DFT results

PBEsol on HSE06 geometries predicts that Cu on Zn's site next to Ga on Zn's site in wurtzite ZnO in P63mc (charge +1, spin 1/2, about C1 symmetry, nucleus: Cu with 4 O at 1.91 to 2.20 Å, part of the defect and with the most spin) (remark: transition-metal guests' couplings missed their lab check; the orbital term is left out, and may be large) has an axial ⁶³Cu hyperfine coupling b (A∥ = a + 2b) of -206 MHz.